First-principles data

Calculations on the etch step *AlCl + HCl(g) → *AlCl-Cl + H (on 1 N) (HCl splitting its H-Cl bond; once the site has reacted with 1 HCl) on pristine AlN(10-10) (simulation box with 0.93 nm² in-plane area) with r2SCAN+rVV10 (remark: the saddle covers only a later part of the step) yield a zero-point correction to the activation barrier (from the start of the path) of -0.02 eV and a zero-point correction to the transition-state energy (relative to the separated reactants) of 0.14 eV. Calculations on a 3-atom Al cluster on monolayer MoS2 (lowest form found, unreacted with the surface) with DFT-PBEsol (remark: the same calculation in r2SCAN+rVV10 missed its lab check; the program warned about an electronic state; a cluster changed between flat and heaped in this method; the heaped form may be barely stable, or a saddle) yield a binding energy per atom against isolated adatoms (positive if bound) of 0.40 eV, an energy to detach one atom as an isolated adatom of 0.68 eV, an energy per atom relative to the bulk metal of 1.75 eV and a binding energy per atom against free atoms (positive if bound) of 2.06 eV. With LAK + Boltzmann transport with a constant mean free path, we obtain for CaCd2 (space group P63/mmc) (r2SCAN structure) (remark: the same calculation in r2SCAN missed its lab check) an apparent carrier density from the size of the mean Hall coefficient at 295 K of 0.646 ×10²² cm⁻³ and a Hall mobility at 295 K per nm of mean free path of 5.01 cm²/(V s). Calculations on the protonolysis reaction ScCl3(g) + HCOOH(g) → Sc(HCOO)Cl2(g) + HCl(g) with transition-state theory with Eckart tunneling on PW6B95-D3(BJ)//ωB97X-D3(BJ) (remark: the same calculation in ωB97M-V missed its lab check on rates; in ωB97M-V at 300 °C it's limited by collisions, so only an upper bound; overstated, as the saddle lies below the reactants) yield a log10 of the rate constant in cm³ molecule⁻¹ s⁻¹ (100 °C, high-pressure limit) of -9.4, a log10 of the rate constant in cm³ molecule⁻¹ s⁻¹ (200 °C, high-pressure limit) of -9.4, a log10 of the rate constant in cm³ molecule⁻¹ s⁻¹ (300 °C, high-pressure limit) of -9.4 and a log10 of the rate constant in cm³ molecule⁻¹ s⁻¹ (400 °C, high-pressure limit) of -9.7.